Calculations on a two-dimensional (2D) nanosheet of monoclinic Ga₂InTeSe₂ [Cm] (1 layer) with HSE06+D3(BJ) (remark: doubtful) yield an ionization energy of 5.71 eV.
With PET-MAD-S 1.6 (machine-learned potential), we obtain for monoclinic HfCu₂Tl₂S₄ [C2/m] a G_Hill of 20.68 GPa, a Young's modulus (Voigt–Reuss–Hill average) of 53.53 GPa, an isotropic Poisson ratio (VRH) of 0.294, a longitudinal acoustic velocity (polycrystalline average) of 3.107 km/s, a S-wave velocity of the polycrystalline material of 1.678 km/s and a Debye temperature from elastic constants of 201.6 K.
With DSH, we obtain for Ni at the Si position (Ni_Si) in orthorhombic ZnSiO₃ [Ibam] (1 in 8) a calculated E_gap (HOMO-LUMO) of 3.569 eV, a total spin magnetic moment of the cell of 4 Bohr magnetons and a maximum site-projected spin moment of 2.400 Bohr magnetons.
With HSE06, we obtain for the (100) facet of tetragonal RhCaGeSi₂ [I4mm] (6.2 Å film) a calculated band gap of 0.00 eV.
Calculations on a neutral Rh vacancy (5-fold site) in Sr2Rh3PtGa4 [P-4m2] (30-atom cell) with PBEsol yield a DOS within ~0.4 eV of EF of 0.449 states/eV per atom.
Calculations on Re substituting for Sr in scheelite-type SrMoO4 [I41/a] (1 in 4) with DD-RSH-CAM yield a calculated E_gap (HOMO-LUMO) of 3.475 eV, a total spin magnetic moment of the cell of 1 Bohr magnetons and a maximum site-projected spin moment of 1.739 Bohr magnetons.
With r²SCAN, we obtain for the (100) facet of orthorhombic Cu₂BSe₃ [Cmc2₁] (5.5 Å film) a mean distance to the closest neighbouring atom of 2.139 angstrom, a z_max − z_min of the slab's atomic positions of 3.571 angstrom and a min. internuclear distance of 2.038 angstrom.
Calculations on a neutral Hf-on-Al antisite (Hf_Al) (site 2 of 2) in tetragonal Al₃ZrHf₁₂ [P4/mmm] (32-atom cell) with PBEsol yield a DOS within ~0.4 eV of EF of 1.044 states/eV per atom.
Calculations on I at the S position (I_S) in rhombohedral HfCuNS [R3̄m] (1 in 8) with LDA (remark: doubtful: it includes the strain energy of another functional's geometry) yield a substitutional energy of 1.74 eV.
With GW (G₀W₀@HSE06), we obtain for a neutral O vacancy defect (Vac_O) (site 1 of 3) in monoclinic GaYO₃ [C2/c] (40-atom cell) a calculated maximum gap around the Fermi energy of 4.978 eV and a calculated E_gap (HOMO-LUMO) of 4.978 eV.
Calculations on Mn2FePdCoNi [I4mm] with PBEsol yield a DOS within ~0.4 eV of EF of 0.883 states/eV per atom, a spin polarization near the Fermi level of -8.71 %, a maximum site-projected spin moment of 3.494 Bohr magnetons and an enthalpy of mixing ΔH_mix from the P4mm end members Mn₂FePdNi₂ and Mn₂FePdCo₂ of 4.787 meV per atom.
With r²SCAN, we obtain for a neutral Al vacancy defect (Va_Al) (14-fold site) in monoclinic Al₃V₂ [C2/m] (30-atom cell) a DOS within ~0.4 eV of EF of 0.549 states/eV per atom.